Computed values

[HSE06-D3(BJ)//r2SCAN+rVV10] H/Ge(100)-(2×1) with H-Ge-Ge-H dimers, etch step (*Ge)2(*GeH)GeH + H2O(g) + H2O(g) → (*Ge)2(*GeH)Ge(OH) + H2(g) + H2O(g) (H2O replacing H, with a second H2O as the proton's relay), periodic slab with a lateral area of 1.28 nm² (remark: r2SCAN+rVV10 missed its lab check on barriers): activation barrier (from the adsorbed state) = 1.78 eV, transition-state energy (relative to the separated reactants) = 1.18 eV, reverse barrier (from the adsorbed products) = 1.62 eV, overall barrier (largest rise from any state to a later one, desorption included) = 1.78 eV
[optB88-vdW//r2SCAN+rVV10] bare tungsten(110), reaction Ru(tmm)(CO)3 → C7H5O3Ru* + H* (by C-H scission; Ru(tmm)(CO)3 = tricarbonyl(trimethylenemethane)ruthenium) at a full inhibitor layer of acetic acid (bound by AcOH → C2H3O2* + ½ H2; 7.4 per nm²), lateral cell area: 1.48 nm² (remark: not checked against measurements; from a constrained structure, not a true saddle; the inhibitors move aside, over an unknown barrier): transition-state energy (relative to the separated reactants) = 4.93 eV, activation barrier (from the adsorbed state) = 5.41 eV, shift of the transition-state energy by the inhibitor (inhibited less uninhibited surface, each at its best site) = 9.51 eV